Computed values

| Compound | Space group | Case | Method | Result |
|---|---|---|---|---|
| NiVTe2 | Pmna | - | r2SCAN+rVV10 | spin-spiral stabilization energy relative to the most stable collinear configuration 0.0 meV per magnetic atom; departure from collinearity between the closest mutually rotated neighbouring moments in the spiral 0.00 degrees; twist rate of the spin spiral 0 ° per nm |
| K2Na2Tc2O3(PO4)2 | R32 | - | DFT-HSE06 | enthalpy of formation -2.05 eV per atom |
| Sr2Bi2O7 | Imma | - | r2SCAN+rVV10 | theoretical bandgap 0.82 eV |
| YMnC | P42/nnm | double counting: fixed, bands: r2scan, kelvin: 600 | r2SCAN+DMFT at 600 K with a fixed double counting | smaller of the magnetic-ion shares of the valence and conduction band edge states in DMFT, taken as 0 when no gap exists or a wide band sets it 0.00 % |
| Mo3Bi | P2/m | - | r2SCAN+rVV10 | mean atomic volume 19.9 Å³/atom |
| MoMnC | Fdd2 | - | DFT-PBEsol | bulk modulus K 217 GPa |
| BaCrS3 | Immm | (101) slab | DFT-r2SCAN | E_surf 0.16 J/m^2 |
| dicopper trioxide (Cu2O3) | Fdd2 | - | SCAN | magnetization M 0.00 μ_B/atom |
| V2SiO4 | Imma | double counting: following, bands: r2scan, kelvin: 600 | r2SCAN+DMFT at 600 K | fractional character of one magnetic ion type at the poorer band-gap edge from DMFT 91 % |
| Sr7Ru2O12 | R32 | - | DFT-r2SCAN | magnetization M 0.00 μ_B/atom |
| LiAgBeSiS4 | Pc | - | r2SCANh | theoretical bandgap 4.04 eV |
| NiCuCd2Zn2 | P4mm | - | r2SCAN+rVV10 | density 9.00 g/cm3; formation energy ΔE_cp relative to the most competing phases 63 meV atom⁻¹; cohesive energy per atom 2.58 eV per atom; density of states at the Fermi energy 0.32 per eV per atom |